First-principles data

Compound, Symmetry, Theory, Result
FeRhCu, P4/nmm, r2SCAN meta-GGA, shear modulus 74.5 GPa; elastic modulus 198 GPa; Poisson's ratio ν 0.33; density 9.75 g cm⁻³; bulk modulus B 192 GPa; universal anisotropy index A^U 2.1
MoTe3, P21/c, r²SCAN+rVV10, "m*_DOS,h 5.0 m_e; effective density of states for holes at T = 300 K 2.8e+20 per cm³; VB1–VB2 splitting in the spin channel of the VBM 0.00 eV"